Calculated properties

PBEsol on HSE06 geometries run on m-HfO₂, complex of oxygen-site carbon and hafnium-site lutetium, charge 0, spin 1/2, on the O site with 3 Hf at a mean 2.08 Å, about C1 symmetry, nucleus: Hf with 6 O at 2.07 to 2.27 Å and 1 C at 2.22 Å, 2.22 Å from the atom with the most spin (remark: the isotropic part lacks core polarization) finished: isotropic hyperfine coupling constant of ¹⁷⁷Hf = -15.3 MHz, ¹⁷⁷Hf dipolar HFC A_dip (A∥ = A_iso + 2A_dip) = 1.33 MHz
DD-PBE0 on HSE06 geometries run on hexagonal La2O3 [P-3m1], Hf on La's site next to Zr on La's site, charge +1, spin 1/2, about Cs symmetry, nucleus: Hf with 6 O at 2.12 to 2.14 Å, part of the defect, 4.0 Å from the atom with the most spin (remark: this charge is never the stable one; the isotropic part lacks core polarization) finished: isotropic hyperfine coupling constant of ¹⁷⁷Hf = 17.9 MHz, ¹⁷⁷Hf dipolar HFC A_dip (A∥ = A_iso + 2A_dip) = 0.58 MHz
DD-PBE0 on HSE06 geometries run on HfZrO4 [Pc], Al on Zr's site next to La on Zr's site, polar orthorhombic phase, Hf and Zr in alternate (001) planes, charge -1, spin 1/2, about C1 symmetry, nucleus: Hf with 7 O at 2.05 to 2.21 Å, 2.21 Å from the atom with the most spin (remark: this charge is never the stable one; the isotropic part lacks core polarization) finished: isotropic hyperfine coupling constant of ¹⁷⁷Hf = -22.1 MHz, ¹⁷⁷Hf dipolar HFC A_dip (A∥ = A_iso + 2A_dip) = -0.65 MHz
DD-PBE0 on HSE06 geometries run on C-type Y₂O₃, complex of yttrium-site calcium and yttrium-site hafnium, charge +1, spin 1/2, on the Y site with 6 O at a mean 2.28 Å and the Y site with 6 O at a mean 2.28 Å, about C1 symmetry, nucleus: Hf with 6 O at 2.06 to 2.21 Å, part of the defect, 5.6 Å from the atom with the most spin (remark: the isotropic part lacks core polarization) finished: isotropic hyperfine coupling constant of ¹⁷⁷Hf = -0.07 MHz, ¹⁷⁷Hf dipolar HFC A_dip (A∥ = A_iso + 2A_dip) = 0.01 MHz